Calculated properties

Q: What does DFT (PBEsol) give for AuCu3-type USn3 (remark: not the ground state)?
A: The density is 10.53 g/cm³, the mean distance to the nearest neighbour is 3.212 Å, the lattice constant a is 4.542 Å and the mean distance from the Sn site to its 12 nearest neighbours is 3.212 Å.
In the lab, it shows a density of 10 g/cm³ (X-ray diffraction) and a = 4.63 Å (AuCu3 type).

Q: What does DFT (PBEsol) give for PrNi5 [P6/mmm] (+2.4% equibiaxial strain in (0001))?
A: The calculated band gap is 0.00 eV.
Experiment gives unstrained PrNi5 (hexagonal, P6/mmm) a band gap of 0 eV (a metal, no gap).

Q: What does r2SCAN+D3(BJ) give for Hf2TiS4Se2 [P3m1]?
A: The calculated band gap is 0.28 eV.

Task: estimate the DFT (PBEsol) result for TiAuAl [P63/mmc] (-1.5% biaxial strain in the (10-10) plane).
Answer: density of states within about 0.2 eV of the Fermi level 0.871 states/eV per atom, energy relative to the unstrained cell 5.596 meV/atom and mean in-plane stress, positive in tension -3.873 GPa

Task: estimate the DFT (PBEsol) result for CaZnAs [C2/m].
Answer: volume 22.0 Å³/atom

Task: estimate the MACE-MPA-0 (machine-learned potential) result for Hf2SeS [P-3m1].
Answer: volume 18.2 Å³/atom

Q: What does r2SCAN meta-GGA give for In2GeS [Pmn21] (pressurized to 6 GPa)?
A: The density is 6.690 g/cm³, the mean distance to the nearest neighbour is 2.677 Å, the shortest distance from S to its first shell of neighbours is 2.627 Å, the longest distance from S to its first shell of neighbours is 2.745 Å and the change in volume is -25.77 %.

Q: What does DFT (PBEsol) give for PbCd3S4 [Pm]?
A: The mean electron mass is 0.27 m_e.